1. bare, unpassivated (111) Cu2O, C atom (in CH3AlCl; bonded to 3 H and Al) of reacted AlMe2Cl (split into CH3AlCl (on Cu and O) and CH3O (with O from the slab, with no bond to the surface)), adsorption density 0.81 nm⁻²: r2SCAN+rVV10 (remark: another termination may be more stable; the surface is metastable, as it has a lower form; other products may be lower) bond length d(C-H) 1.09 angstrom, bond length d(C-Al) 1.93 angstrom, height z (z = 0 at the top heavy atom of the adsorbate-free surface) 2.7 angstrom
2. Ru(0001)-(2×2) with 0.25 ML of O in hcp sites, C atom (in C13H17HfO; bonded to H, 2 C and Hf; one of 8 alike) of reacted Hf(MeCp)2Me(OMe) (split into C13H17HfO (on O) and CH3 (on Ru)), adsorption density 0.57 nm⁻²: r2SCAN+rVV10 (remark: other products may be lower) bond length d(C-H) 1.08 angstrom, shortest C–C bond 1.41 angstrom, d_max(C–C) 1.43 angstrom, bond length d(C-Hf) 2.51 angstrom, height z (z = 0 at the top heavy atom of the adsorbate-free surface) 4.0 angstrom
3. germanium (100) surface (2×1) whose dimers each carry one hydrogen atom and one SH group, with all the groups on the same side of the row, C atom (in C2H6Al; bonded to 3 H and Al; one of 2 alike) of the adsorbed product of the step S-H* + AlMe3 → S-AlMe2* + CH4, adsorption density 0.78 nm⁻²: r2SCAN+rVV10 (remark: the product may have lower forms) bond length d(C-H) 1.09 angstrom, bond length d(C-Al) 1.95 angstrom, height z (z = 0 at the top heavy atom of the adsorbate-free surface) 2.6 angstrom
4. adsorbate-free Cu (110) facet, C atom (in C2H5Zn; bonded to 2 H, C and Zn) of the adsorbed product of the step ZnEt2 → ZnEt* + Et*, adsorption density 0.93 nm⁻²: r2SCAN+rVV10 (remark: the product may have lower forms) bond length d(C-H) 1.09 angstrom, bond length d(C-C) 1.53 angstrom, bond length d(C-Zn) 1.97 angstrom, height z (z = 0 at the top heavy atom of the adsorbate-free surface) 3.3 angstrom
5. pristine α-Al2O3(0001), C atom (bonded to 2 H and O, and to O of the surface) of intact adsorbed HCHO, adsorption density 0.73 nm⁻²: r2SCAN+rVV10 bond length d(C-H) 1.09 angstrom, bond length d(C-O) 1.36 angstrom, C–O bond length to the surface 1.54 angstrom, height z (z = 0 at the top heavy atom of the adsorbate-free surface) 1.5 angstrom
6. bare, unpassivated (101) surface of the anatase polymorph of TiO2, C atom (bonded to 3 H and C; one of 4 alike) of intact adsorbed SiH3(NiPr2), adsorption density 0.86 nm⁻²: r2SCAN+rVV10 bond length d(C-H) 1.09 angstrom, bond length d(C-C) 1.53 angstrom, height z (z = 0 at the top heavy atom of the adsorbate-free surface) 5.2 angstrom
7. clean m-HfO2(-111), C atom (bonded to H, 2 C and Pt; one of 4 alike) of intact adsorbed Pt(MeCp)Me3, adsorption density 0.76 nm⁻²: r2SCAN+rVV10 bond length d(C-H) 1.08 angstrom, shortest C–C bond 1.42 angstrom, d_max(C–C) 1.44 angstrom, bond length d(C-Pt) 2.30 angstrom, height z (z = 0 at the top heavy atom of the adsorbate-free surface) 4.8 angstrom
8. bare (0001) face of beta-Si3N4, C atom (bonded to 3 H and C; one of 9 alike) of intact adsorbed Ta(NtBu)(NEt2)3, adsorption density 0.67 nm⁻²: r2SCAN+rVV10 (remark: the surface is metastable, as it has a lower form) bond length d(C-H) 1.09 angstrom, bond length d(C-C) 1.51 angstrom, height z (z = 0 at the top heavy atom of the adsorbate-free surface) 2.8 angstrom
9. low-cristobalite SiO2 (101) facet terminated by single silanols at 4.9/nm², C atom (bonded to 3 H and C; one of 2 alike) of intact adsorbed GaMe2(OiPr), adsorption density 0.61 nm⁻²: r2SCAN+rVV10 bond length d(C-H) 1.09 angstrom, bond length d(C-C) 1.52 angstrom, height z (z = 0 at the top heavy atom of the adsorbate-free surface) 2.2 angstrom
10. Si0.5Ge0.5(100)-(2×1), with one Cl on each dimer atom, C atom (in CH3; bonded to 3 H, and to Ge of the surface) of reacted AlMe2(OiPr) (split into C4H10AlClO (with Cl from the slab, with no bond to the surface) and CH3 (on Ge)), coverage 0.82 per nm²: r2SCAN+rVV10 (remark: one random arrangement of the alloy; other products may be lower) bond length d(C-H) 1.09 angstrom, C–Ge bond length to the surface 1.96 angstrom, height z (z = 0 at the top heavy atom of the adsorbate-free surface) -0.1 angstrom